HSE06-D3(BJ)//r2SCAN+rVV10 with a ωB97M-V cluster correction run on α-cristobalite SiO2(101) surface with 4.9 NH2/nm², reaction N-H* + GaMe3 → N-GaMe2* + CH4 (first ligand exchange), 1.63 nm² cell (remark: r2SCAN+rVV10 missed its lab check on barriers; the surface is metastable, as it has a lower form) finished: activation energy from the adsorbed state = 1.59 eV, relative energy of the TS (separated reactants = 0) = 0.44 eV, reverse activation energy relative to the adsorbed products = 1.79 eV